DFT results

CeCoP [I41md] by r²SCAN => formation energy -1.07 eV/atom
C7H7CuINO [P212121] by r2SCAN+rVV10 => elastic constant (C11) 21.9 GPa, elastic constant (C12) 5.8 GPa, elastic constant (C13) 8.1 GPa, elastic constant (C22) 18.4 GPa, elastic constant (C23) 11.4 GPa, elastic constant (C33) 23.5 GPa
Y2RhZn3 [Cm] by r²SCAN => unscreened plasma energy of free electrons 3.57 eV, least unscreened plasma energy over polarisations 2.69 eV, lowest plasmon 13.15 eV, plasmonic quality −ε1/ε2 at 633 nm 0.48, sunlight absorbed by an opaque piece 36 %, daylight through a 10 nm film 29 %
LaCu4P3 [P4/mmm] by r²SCAN => electrons per atom (filled shells, La 5d) 2.1, electrons per atom (filled shells, La 4f) 0.2, band centre from the Fermi level (filled shells, La 4f) -1.81 eV, electrons per atom (filled shells, Cu 3d) 9.7, band centre from the Fermi level (filled shells, Cu 3d) -3.46 eV, electrons per atom (filled shells, P 3p) 4.1
Ti2RhPt6 [C2/m] by r²SCAN => nearest neighbours (Ti–Pt) 2.64 Å, nearest neighbours (Pt–Pt) 2.66 Å, nearest neighbours (Ti–Rh) 2.69 Å
SrCa2LaSe4 [P2/m] by r2SCAN+rVV10 => elastic constant (C46) 16.2 GPa
Y2Fe2Co15 [R-3m] by r²SCAN => states at the Fermi level 0.66 per eV per atom
Fe2PdP [Cmcm] by r²SCAN => mean Bader basin volume (Fe) 10.5 Å³, mean Bader basin volume (Pd) 16.0 Å³, mean Bader basin volume (P) 13.8 Å³